Calculated properties

c-indium oxide, P_O, +3 charge state, P relaxes to an interstitial-like position next to the vacated site by PBEsol -> 3rd shortest P–In distance, counting neighbors of P and of its unrelaxed position 3.47 Å, P–In bond-stretching force constant (3rd closest In atom among the neighbours of P and of its original site) 0.4 eV/Å², 4th shortest P···In contact distance among In atoms adjacent to P or to its initial position 3.80 Å, P–In bond-stretching force constant (4th closest In atom among the neighbours of P and of its original site) 0.3 eV/Å²